trigonal Ni$_{2}$Al$_{3}$ (P$\bar{3}$m1), Al-rich by 0.2 at.%
functional: RPBE + dilute-defect thermodynamics
remark: the same calculation in r2SCAN missed its lab check on diffusion in compounds
effective activation energy for Al-vacancy-mediated diffusion in the basal plane at 300 °C (formation + migration): 3.42 eV
effective activation energy for Ni-vacancy-mediated diffusion in the basal plane at 300 °C (formation + migration): 2.61 eV
effective activation energy for Ni interstitial-mediated diffusion in the basal plane at 300 °C (formation + migration): 3.13 eV

trigonal Pt$_{2}$Al$_{3}$ (P$\bar{3}$m1), Al-rich by 0.2 at.%
functional: PBEsol + dilute-defect thermodynamics
remark: the same calculation in r2SCAN missed its lab check on diffusion in compounds
effective activation energy for Al-vacancy-mediated diffusion in the basal plane at 300 °C (formation + migration): 3.60 eV
effective activation energy for Pt-vacancy-mediated diffusion in the basal plane at 300 °C (formation + migration): 3.04 eV
effective activation energy for diffusion in the basal plane via the Pt antisite-vacancy pair at 300 °C (formation + migration): 7.70 eV
effective activation energy for Al interstitial-mediated diffusion in the basal plane at 300 °C (formation + migration): 1.57 eV
effective activation energy for Pt interstitial-mediated diffusion in the basal plane at 300 °C (formation + migration): 4.41 eV

tetragonal Al$_{3}$V (I4/mmm), D0_22 structure, 0.2 at.% excess V
functional: r2SCAN + dilute-defect thermodynamics
remark: this method missed its lab check on diffusion in compounds
effective activation energy for Al-vacancy-mediated diffusion in the basal plane at 300 °C (formation + migration): 2.41 eV

rhombohedral Al$_{5}$Mo (R$\bar{3}$c), Mo-rich by 0.2 at.%
functional: r2SCAN + dilute-defect thermodynamics
remark: this method missed its lab check on diffusion in compounds
effective activation energy for Al-vacancy-mediated diffusion in the basal plane at 300 °C (formation + migration): 1.05 eV
effective activation energy for diffusion in the basal plane via the Mo antisite-vacancy pair at 300 °C (formation + migration): 2.19 eV
effective activation energy for Al interstitial-mediated diffusion in the basal plane at 300 °C (formation + migration): 5.34 eV

orthorhombic ZrAl (Cmcm), Zr-rich by 0.2 at.%
functional: RPBE + dilute-defect thermodynamics
remark: the same calculation in r2SCAN missed its lab check on diffusion in compounds
total effective barrier to diffusion via V_Al in the a direction at 300 °C, formation and migration included: 3.31 eV
total effective barrier to diffusion via V_Zr in the a direction at 300 °C, formation and migration included: 4.79 eV
total effective activation energy Q$_{a}$ for diffusion parallel to the a axis by the Al antisite/vacancy defect pair at 300 °C, sum of formation and migration terms: 7.03 eV
total effective activation energy Q$_{a}$ for diffusion parallel to the a axis by the Zr antisite/vacancy defect pair at 300 °C, sum of formation and migration terms: 2.67 eV
Q$_{eff}$ (E$_{f}$ + E$_{m}$) for diffusion via Al interstitials, ∥ a, 300 °C: 3.55 eV
Q$_{eff}$ (E$_{f}$ + E$_{m}$) for diffusion via Zr interstitials, ∥ a, 300 °C: 3.90 eV

Al3Ni (Pnma), 0.2 at.% excess Ni
functional: r2SCAN + dilute-defect thermodynamics
remark: this method missed its lab check on diffusion in compounds
total effective barrier to diffusion via V_Al in the a direction at 300 °C, formation and migration included: 1.86 eV
Q$_{eff}$ (E$_{f}$ + E$_{m}$) for diffusion via Al interstitials, ∥ a, 300 °C: 3.08 eV
Q$_{eff}$ (E$_{f}$ + E$_{m}$) for diffusion via Ni interstitials, ∥ a, 300 °C: 1.73 eV

trigonal Cu$_{2}$Al$_{3}$ (P$\bar{3}$m1), Cu-rich by 0.2 at.%
functional: r2SCAN + dilute-defect thermodynamics
remark: this method missed its lab check on diffusion in compounds
effective activation energy for Al-vacancy-mediated diffusion in the basal plane at 300 °C (formation + migration): 1.22 eV
effective activation energy for Al interstitial-mediated diffusion in the basal plane at 300 °C (formation + migration): 2.17 eV
effective activation energy for Cu interstitial-mediated diffusion in the basal plane at 300 °C (formation + migration): 1.62 eV

HfAl (Cmcm), 0.2 at.% excess Hf
functional: r2SCAN + dilute-defect thermodynamics
remark: this method missed its lab check on diffusion in compounds
total effective barrier to diffusion via V_Al in the a direction at 300 °C, formation and migration included: 3.39 eV
total effective barrier to diffusion via V_Hf in the a direction at 300 °C, formation and migration included: 5.51 eV
total effective activation energy Q$_{a}$ for diffusion parallel to the a axis by the Hf antisite/vacancy defect pair at 300 °C, sum of formation and migration terms: 2.79 eV
Q$_{eff}$ (E$_{f}$ + E$_{m}$) for diffusion via Al interstitials, ∥ a, 300 °C: 4.26 eV
Q$_{eff}$ (E$_{f}$ + E$_{m}$) for diffusion via Hf interstitials, ∥ a, 300 °C: 5.05 eV